Simulation summary

| Crystal | Symmetry | Case | Theory | Remark | Magnesium-25 quadrupole coupling constant eQV_zz/h [MHz] |
|---|---|---|---|---|---|
| MgO | Fm-3m | Co on Mg's site, charge +2, spin 1/2, about D3d symmetry, nucleus: Mg with 6 O at 2.07 to 2.13 Å, 2.99 Å from the atom with the most spin, mean of 12 alike | DD-PBE0 on HSE06 geometries | the sign means little, as η is near 1 | 2.01 |